formula, symmetry, case, theory, result
Zn2CuAu, Pmmn, "-2.4% biaxial strain in the (001) plane, other dimensions held", DFT-LDA, theoretical band gap 0.0 eV
RbGaHf2O6, P4/mmm, at 2.5 GPa, r²SCAN, lattice constant a 5.939 Å; unit-cell parameter c 4.025 Å; ρ_calc 7.114 g cm⁻³; mean nearest-neighbour distance 2.056 Å; shortest Ga–X distance (X in the first shell) 1.907 Å; longest Ga bond length in the first coordination shell 1.907 Å